Li4Sc2TaNbS8 [C2/m] / rev-vdW-DF2 (remark: doubtful: it includes the strain energy of another functional's geometry) / mixing energy relative to Li2ScTaS4 and Li2ScNbS4 in the P2/m structure: -1.998 meV atom⁻¹